Crystal, Space group, Case, Functional, Result
double perovskite NbInBa2O6, -, -, r2SCAN+rVV10, interfacial adhesion work W_adh with Ag(001) at the r²SCAN+rVV10 level 1.19 J/m^2; r2SCAN+rVV10 wetting ratio with Ag(001) 0.47
monoclinic CdSe2O5, C2/c, -, r2SCAN+rVV10, interfacial adhesion work W_adh with Ag(001) at the r²SCAN+rVV10 level 0.41 J/m^2
tetragonal CuBaSF, P4/nmm, "partner: Ag(001), face: (1 1 0)", r2SCAN+rVV10, interfacial adhesion work W_adh with Ag(001) at the r²SCAN+rVV10 level 0.47 J/m^2; r2SCAN+rVV10 wetting ratio with Ag(001) 0.19; γ_int with Ag(001) (r²SCAN+rVV10) 1.57 J/m^2
monoclinic CaI2·2H2O, C2/m, -, r2SCAN+rVV10, interfacial adhesion work W_adh with Ag(001) at the r²SCAN+rVV10 level 0.41 J/m^2; γ_int with Ag(001) (r²SCAN+rVV10) 1.02 J/m^2; r2SCAN+rVV10 wetting ratio with Ag(001) 0.16